{"formula": "Ni(PF3)4 adsorbed on Al/Ni-terminated NiAl(110) precovered with 1.8 CH3CH(CH2)CH3 per nm²", "case": "1.64 nm² cell", "xc": "rev-vdW-DF2", "remark": "this method missed its lab check on clean surfaces", "ΔE_ads (negative for stable adsorption) [eV]": -0.63, "change in E_ads with respect to the pristine surface (positive = less strongly bound) [eV]": -0.18}
{"formula": "Rh(acac)(CO)2 adsorbed on Rh(211) precovered with 7.3 CO per nm²", "case": "1.78 nm² cell, acac: acetylacetonate", "xc": "rev-vdW-DF2", "remark": "this method missed its lab check on clean surfaces", "ΔE_ads (negative for stable adsorption) [eV]": -2.35}